First-principles data

Q: What does HSEsol give for C15 LaIr$_{2}$?
A: The ΔH$_{f}$ is -0.78 eV/atom.

Q: What does optB88-vdW give for cubic perovskite RbCaF$_{3}$?
A: The ΔH$_{f}$ is -3.71 eV/atom.